r²SCAN + SOC run on HfFeIr4Zn2 (P4/mmm, No. 123) finished: magnetocrystalline anisotropy energy per unit volume = -4.69 MJ/m³, magnetic anisotropy energy (MAE) = -3.4 meV per magnetic atom, spin-only saturation magnetization μ₀M_s = 0.43 T
r2SCAN meta-GGA run on Pd2Pt9Zn (P4/mmm, No. 123) finished: absorption cross section per unit volume of a small sphere in water from 400 to 700 nm = 13 μm²/μm³, absorption cross section per unit volume of a small sphere in water from 700 to 1350 nm = 2.1 μm²/μm³
r²SCAN+U+rVV10 run on Li2PbMnI6 (R3) finished: energy above the hull (EAH) = 37 meV/atom, mass per unit volume = 5.11 g cm⁻³, ΔHf (incl. SOC) = -0.946 eV/atom
r2SCAN meta-GGA run on NiRhIr2 (Pmm2, No. 25) finished: density of states at the Fermi level = 0.96 per eV per atom
r2SCAN meta-GGA run on V12CoGa3 (Pmmm, No. 47) finished: calculated band gap = 0.00 eV
r2SCAN meta-GGA run on KEuGe2O6 (C2/c, No. 15) finished: valence band edge splitting ΔEv between spin channels = 0.64 eV, fully spin-polarised energy range at the bottom of the conduction band = 3.37 eV
r2SCAN meta-GGA run on Li3B5O8(OH)2 (P41212) finished: shortest H–O distance = 0.97 Å, shortest B–O distance = 1.36 Å, shortest Li–O distance = 1.96 Å
r2SCAN meta-GGA run on CuAuGa (P42/mmc, No. 131) finished: atomic volume = 17.2 Å3/atom
r2SCAN meta-GGA run on SrCaSn6 (R-3m, No. 166) finished: bare intraband plasma frequency ħω_p = 3.37 eV, lowest unscreened intraband plasma energy over electric-field directions = 3.32 eV, lowest-energy plasmon = 12.72 eV, −ε′/ε″ (633 nm) = 0.62, total solar absorptance of an opaque surface = 29 %, VLT (10 nm film) = 16 %
r2SCAN meta-GGA run on AgAu2Zn6 (C2/m, No. 12) finished: CIE L* = 88, a* coordinate in CIELAB color space = 0.00, CIELAB yellow-blue coordinate b* = 0.00, chroma in the CIE L*a*b* colour space = 0.00
r²SCAN+rVV10 run on C9H9N3O6RbS2V (P-1, No. 2) finished: magnetic moment per atom = 0.00 Bohr magnetons per atom
r²SCAN+rVV10 run on TeO2F2 (P4/mmm) finished: mh (∥ ab) = 0.78 m0